Calculated properties

## VTe3 (P21/m)
rev-vdW-DF2 results
average distance from the V site to its 7 nearest neighbors: 2.752 Å